DFT results

According to GGA-PBEsol, antiperovskite Sr3SnO has a volume of 26.5 Å³ per atom.
According to rSCAN, an Au_{Cu} center in tetragonal Zr2CuS4 (#141) (1 of 4 replaced) (remark: doubtful: it includes the strain energy of another functional's geometry) has a substitution energy of 1.10 eV.
At the PBEsol+DMFT level, orthorhombic Mn2Pt5Zn (#55) shows a largest lasting moment of a d shell in the paramagnet of 3.899 μB and a largest instantaneous moment of a d shell of 4.008 μB.
At the rev-vdW-DF2 level, Zn substituting for B (next to 2 N) in tetragonal B5N2P2As (I-4m2) (1-in-25 replacement) (remark: doubtful: it includes the strain energy of another functional's geometry) shows a substitution energy of 0.55 eV.